Calculated properties

gas-phase conversion of SiH$_{3}$N(CH$_{3}$)$_{2}$ to SiH$_{3}$SiCl$_{3}$ via silylation by SiHCl$_{3}$ with release of HN(CH$_{3}$)$_{2}$ by PW6B95-D3(BJ) on a saddle from the learned potential OrbMol-v2 (remark: not checked against measurements; DFT didn't confirm this saddle) → transition-state electronic energy relative to the separated reactants (singlet path, step 2 of 2) 89.1 kJ/mol
gas-phase oxygen transfer RhCp + N2O → RhOCp + N2 by PW6B95-D3(BJ) on a saddle from the learned potential OrbMol-v2 (remark: not checked against measurements; DFT didn't confirm this saddle) → transition-state electronic energy relative to the separated reactants (singlet path) -8.9 kJ/mol
gas-phase oxidative addition TaHCp2 + H2 → TaH3Cp2 by ωB97M-V on a saddle from the learned potential OrbMol-v2 (remark: not checked against measurements; DFT didn't confirm this saddle; strong spin-orbit coupling is left out) → transition-state electronic energy relative to the separated reactants (triplet path) 264.0 kJ/mol
bimolecular gas-phase abstraction step H + PtF$_{6}$ → PtF$_{5}$ + HF by PBE0-D3(BJ) on a saddle from the learned potential OrbMol-v2 (remark: not checked against measurements; DFT didn't confirm this saddle; strong spin-orbit coupling is left out) → transition-state electronic energy relative to the separated reactants (doublet path) -8.8 kJ/mol
gas-phase reaction between Zn(CH$_{3}$)$_{2}$ and SiCl$_{2}$ yielding the insertion product Zn(SiCl$_{2}$CH$_{3}$)(CH$_{3}$) by PBE0-D3(BJ) on a saddle from the learned potential OrbMol-v2 (remark: not checked against measurements; DFT didn't confirm this saddle) → transition-state electronic energy relative to the separated reactants (singlet path) -33.1 kJ/mol
gas-phase reaction between Al(CH$_{3}$)$_{2}$Cl and SiF$_{2}$ yielding the insertion product Al(SiClF$_{2}$)(CH$_{3}$)$_{2}$ by PW6B95-D3(BJ) on a saddle from the learned potential OrbMol-v2 (remark: not checked against measurements; DFT didn't confirm this saddle) → transition-state electronic energy relative to the separated reactants (singlet path, step 2 of 2) -65.0 kJ/mol
exchange reaction Zn(C$_{2}$H$_{5}$)$_{2}$(g) + Al(CH$_{3}$)$_{3}$(g) → Zn(C$_{2}$H$_{5}$)(CH$_{3}$)(g) + Al(C$_{2}$H$_{5}$)(CH$_{3}$)$_{2}$(g) by PBE0-D3(BJ) on a saddle from the learned potential OrbMol-v2 (remark: not checked against measurements; DFT didn't confirm this saddle) → transition-state electronic energy relative to the separated reactants (singlet path) -56.3 kJ/mol
gas-phase reaction Si(OCH3)3(CH2CH2CH3) + SiH(NH2)3 → SiH(OCH3)2(CH2CH2CH3) + Si(NH2)3(OCH3), second reactant: a molecular model of a hydride on nitride; surface modeled: silicon nitride by PBE0-D3(BJ) on a saddle from the learned potential OrbMol-v2 (remark: not checked against measurements; DFT didn't confirm this saddle) → transition-state electronic energy relative to the separated reactants (singlet path) 62.2 kJ/mol
the gas-phase oxidative addition MoCl4 + H2 → MoH2Cl4 by PBE0-D3(BJ) on a saddle from the learned potential OrbMol-v2 (remark: not checked against measurements; DFT didn't confirm this saddle) → transition-state electronic energy relative to the separated reactants (triplet path) 252.6 kJ/mol
the gas-phase ligand exchange RuOF4 + Si2H6 → RuH(O)F3 + SiH3SiH2F by PBE0-D3(BJ) on a saddle from the learned potential OrbMol-v2 (remark: not checked against measurements; DFT didn't confirm this saddle) → transition-state electronic energy relative to the separated reactants (singlet path) 21.1 kJ/mol
exchange reaction Ga(CH$_{3}$)$_{3}$(g) + Zn(C$_{2}$H$_{5}$)$_{2}$(g) → Ga(C$_{2}$H$_{5}$)(CH$_{3}$)$_{2}$(g) + Zn(C$_{2}$H$_{5}$)(CH$_{3}$)(g) by ωB97M-V on a saddle from the learned potential OrbMol-v2 (remark: not checked against measurements; DFT didn't confirm this saddle) → transition-state electronic energy relative to the separated reactants (singlet path) -23.7 kJ/mol
gas-phase ligand exchange WH2Cp2 + AlCl3 → WH2CpCl + AlCpCl2 by PBE0-D3(BJ) on a saddle from the learned potential OrbMol-v2 (remark: not checked against measurements; DFT didn't confirm this saddle) → transition-state electronic energy relative to the separated reactants (singlet path, step 2 of 2) 108.4 kJ/mol
gas-phase conversion of TaCl$_{5}$ to Ta(SiH$_{3}$)Cl$_{4}$ via silylation by Si$_{2}$H$_{6}$ with release of SiH$_{3}$Cl by PBE0-D3(BJ) on a saddle from the learned potential OrbMol-v2 (remark: not checked against measurements; DFT didn't confirm this saddle) → transition-state electronic energy relative to the separated reactants (singlet path) 113.4 kJ/mol
exchange reaction MoI$_{4}$(g) + Al(CH$_{3}$)$_{3}$(g) → Mo(CH$_{3}$)I$_{3}$(g) + Al(CH$_{3}$)$_{2}$I(g) by r2SCAN-D4 on a saddle from the learned potential OrbMol-v2 (remark: not checked against measurements; DFT didn't confirm this saddle) → transition-state electronic energy relative to the separated reactants (triplet path) -25.5 kJ/mol
gas-phase oxidative addition Ru(Me-amd)2(CO) + HCl → RuH(Me-amd)2Cl(CO), Me-amd: N,N'-dimethylacetamidinate by PW6B95-D3(BJ) on a saddle from the learned potential OrbMol-v2 (remark: not checked against measurements; DFT didn't confirm this saddle) → transition-state electronic energy relative to the separated reactants (singlet path, step 2 of 2) -32.3 kJ/mol
the gas-phase oxidative addition CoCp(CO) + N2H4 → Co(NH2)2Cp(CO) by PBE0-D3(BJ) on a saddle from the learned potential OrbMol-v2 (remark: not checked against measurements; DFT didn't confirm this saddle) → transition-state electronic energy relative to the separated reactants (singlet path) 132.9 kJ/mol
gas-phase oxidative addition of NH3 to RuCl4 to form RuH(NH2)Cl4 by r2SCAN-D4 on a saddle from the learned potential OrbMol-v2 (remark: not checked against measurements; DFT didn't confirm this saddle; a ground state's spin is unsure) → transition-state electronic energy relative to the separated reactants (triplet path) 172.8 kJ/mol
gas-phase conversion of RhCl(CO)$_{2}$ to Rh(SiCl$_{3}$)(CO)$_{2}$ via silylation by SiHCl$_{3}$ with release of HCl by PBE0-D3(BJ) on a saddle from the learned potential OrbMol-v2 (remark: not checked against measurements; DFT didn't confirm this saddle) → transition-state electronic energy relative to the separated reactants (singlet path) 109.8 kJ/mol
exchange reaction SiH$_{3}$N(CH$_{3}$)$_{2}$(g) + BH$_{3}$(g) → SiH$_{4}$(g) + BH$_{2}$N(CH$_{3}$)$_{2}$(g) by r2SCAN-D4 on a saddle from the learned potential OrbMol-v2 (remark: not checked against measurements; DFT didn't confirm this saddle) → transition-state electronic energy relative to the separated reactants (singlet path) -80.4 kJ/mol
gas-phase ligand exchange CoCp(CO)2 + AlH3 → CoH(CO)2 + AlH2Cp by PW6B95-D3(BJ) on a saddle from the learned potential OrbMol-v2 (remark: not checked against measurements; DFT didn't confirm this saddle) → transition-state electronic energy relative to the separated reactants (singlet path, step 1 of 2) 17.8 kJ/mol
exchange reaction TiCl$_{4}$(g) + Zn(C$_{2}$H$_{5}$)$_{2}$(g) → Ti(C$_{2}$H$_{5}$)Cl$_{3}$(g) + Zn(C$_{2}$H$_{5}$)Cl(g) by r2SCAN-D4 on a saddle from the learned potential OrbMol-v2 (remark: not checked against measurements; DFT didn't confirm this saddle) → transition-state electronic energy relative to the separated reactants (singlet path) -2.9 kJ/mol
O-transfer channel of the gas-phase Ru(C$_{6}$H$_{6}$) + N$_{2}$O reaction leading to RuO(C$_{6}$H$_{6}$) + N$_{2}$ by ωB97M-V on a saddle from the learned potential OrbMol-v2 (remark: not checked against measurements; DFT didn't confirm this saddle) → transition-state electronic energy relative to the separated reactants (triplet path, step 1 of 2) -3.2 kJ/mol
gas-phase oxygen transfer Ru(C2H5)Cp(CO) + N2O → RuO(C2H5)Cp(CO) + N2 by PW6B95-D3(BJ) on a saddle from the learned potential OrbMol-v2 (remark: not checked against measurements; DFT didn't confirm this saddle) → transition-state electronic energy relative to the separated reactants (triplet path, step 2 of 2) 110.8 kJ/mol
gas-phase ligand exchange Ir(C2H4)2Cp + Al(CH3)3 → Ir(C2H4)2(CH3) + Al(CH3)2Cp by PW6B95-D3(BJ) on a saddle from the learned potential OrbMol-v2 (remark: not checked against measurements; DFT didn't confirm this saddle) → transition-state electronic energy relative to the separated reactants (singlet path, step 1 of 2) 125.9 kJ/mol
exchange reaction IrF$_{6}$(g) + SiH$_{2}$Cl$_{2}$(g) → IrClF$_{5}$(g) + SiH$_{2}$ClF(g) by PW6B95-D3(BJ) on a saddle from the learned potential OrbMol-v2 (remark: not checked against measurements; DFT didn't confirm this saddle; strong spin-orbit coupling is left out) → transition-state electronic energy relative to the separated reactants (quartet path, step 1 of 2) 101.4 kJ/mol
the gas-phase oxidative addition Pt(CH3)2 + CH4 → PtH(CH3)3 by PW6B95-D3(BJ) on a saddle from the learned potential OrbMol-v2 (remark: not checked against measurements; DFT didn't confirm this saddle) → transition-state electronic energy relative to the separated reactants (singlet path) 74.7 kJ/mol
gas-phase silylation reaction RhCl3 + Si2H6 → Rh(SiH3)Cl2 + SiH3Cl by ωB97M-V on a saddle from the learned potential OrbMol-v2 (remark: not checked against measurements; DFT didn't confirm this saddle; a ground state's spin is unsure) → transition-state electronic energy relative to the separated reactants (triplet path) -59.4 kJ/mol
gas-phase ligand exchange Ir(acac)(CO)2 + AlI3 → IrI(CO)2 + Al(acac)I2, acac: acetylacetonate by ωB97M-V on a saddle from the learned potential OrbMol-v2 (remark: not checked against measurements; DFT didn't confirm this saddle) → transition-state electronic energy relative to the separated reactants (singlet path, step 2 of 2) -133.8 kJ/mol
gas-phase oxidative addition CuCp + H2 → CuH2Cp by PBE0-D3(BJ) on a saddle from the learned potential OrbMol-v2 (remark: not checked against measurements; DFT didn't confirm this saddle) → transition-state electronic energy relative to the separated reactants (triplet path) 246.0 kJ/mol